Calculated properties

ωB97M-V/SMD//B3LYP-D4 with no outer waters predicts that [Zr(CH3O3S)(OH)3(H2O)2] in aqueous solution (distorted octahedral, singlet, ligand bound by 1 sulfuryl O; ligand, in any protonation state: methanesulfonate) has an IAO partial charge of Zr of 1.71 e, an intrinsic atomic orbital charge on the methanesulfonate ligand of -0.63 e, an average net charge per OH⁻ ligand from IAO population analysis of -0.44 e, a mean IAO partial charge on the H₂O ligands of 0.12 e and an intrinsic atomic orbital (IAO) charge of the most positive hydrogen of 0.437 e.
ωB97M-V/SMD//B3LYP-D4 with no outer waters predicts that aqueous [Zr(C3H3O4)(OH)(H2O)5]²⁺ (dodecahedral, singlet, ligand bound by 2 carboxyl O, protonated at carboxyl O; ligand, in any protonation state: malonate) has an IAO partial charge of Zr of 1.78 e, an intrinsic atomic orbital charge on the malonate ligand of -0.41 e, a mean IAO partial charge on the H₂O ligands of 0.21 e, a q_IAO(OH ligand) of -0.40 e and an intrinsic atomic orbital (IAO) charge of the most positive hydrogen of 0.446 e.